We ran SevenNet-l3i5 (machine-learned potential) on the (101) surface of MgNaSb [P4/nmm] (11.8 Å thin film) and found that its surface formation energy is 0.5 J/m^2.
When the (100) surface of Cd2OSe [Cmc21] (5.6 Å thin film) is calculated with PBEsol, the surface formation energy is 0.6 J/m^2.
We ran LDA on the (11-20) surface of AlAuTi [P63/mmc] (4.4 Å thin film) (remark: doubtful: it includes the strain energy of another functional's geometry) and found that its surface formation energy is 1.8 J/m^2.
We ran r2SCAN+SOC on the (10-10) surface of La3IrPd2Sn3 [P-62m] (19.6 Å film) (remark: doubtful: it includes the strain energy of another functional's geometry) and found that its surface formation energy is 1.1 J/m^2.
When the (11-20) surface of MoTi2HfN4 [P-3m1] (5.9 Å thin film) is calculated with HSE06 (remark: doubtful: it includes the strain energy of another functional's geometry), the surface formation energy is 2.0 J/m^2.
We ran HSE06 on the (101) surface of iron thioindate [I-42m] (4.9 Å thin film) (remark: doubtful: it includes the strain energy of another functional's geometry) and found that its surface formation energy is 0.4 J/m^2.
When the (0001) surface of AgCu2Al4 [R-3m] (15.3 Å film) is calculated with PET-OMAD-S (machine-learned potential), the surface formation energy is 0.9 J/m^2.
We ran MEAM (force field) on the (0001) surface of D024 Pt3Ti [P63/mmc] (6.7 Å thin film) and found that its surface formation energy is 2.2 J/m^2.
When the (110) surface of IrTa [P4/mmm] (6.0 Å thin film) is calculated with HSE06 (remark: doubtful: it includes the strain energy of another functional's geometry), the surface formation energy is 3.3 J/m^2.
We ran LDA on the (0001) surface of cobalt sesquiselenide [R-3c] (10.3 Å thin film) and found that its surface formation energy is 1.2 J/m^2.
When the (11-20) surface of Al3InP2Sb2 [R3m] (8.4 Å thin film) is calculated with r²SCAN, the surface formation energy is 0.6 J/m^2.
When the (100) surface of Rh3BSn [I4/mcm] (5.7 Å thin film) is calculated with HSE06 (remark: doubtful: it includes the strain energy of another functional's geometry), the surface formation energy is 1.7 J/m^2.